First-principles data

formula  symmetry  system  method  remark  substitution energy E_sub [eV]
AlSb  F-43m  Hf substituting for Al, 1 in 27  LDA  doubtful: it includes the strain energy of another functional's geometry  1.78
GaPO2S2  P1  Sb substituting for S (site 1 of 2), 1 in 12  PBEsol  -  2.18
A15 Mo3Pt  Pm-3n  Zn substituting for Pt, 1 in 8  r2SCAN  -  0.40
Co3 Ni1 Si8  P4/mmm  Mn_Co (site 1 of 2), 1 in 12  LDA  doubtful: it includes the strain energy of another functional's geometry  1.45
O7 Pb1 Ti3  P2_1/m  Sb_Pb, 1 in 4  PBEsol  -  0.91
S2 Se6 Ta1 W3  Pmm2  Br_Se (site 1 of 3), 1 in 12  optB88-vdW  doubtful: it includes the strain energy of another functional's geometry  0.53
Cd5 Mg1 S6  P3m1  As_S (site 2 of 6), 1 in 18  r2SCAN  -  2.59
In1 Pd2 Sb1 Zr2  I-42d  Cu_Pd, 1 in 8  PET-OMat-S (machine-learned potential)  -  1.45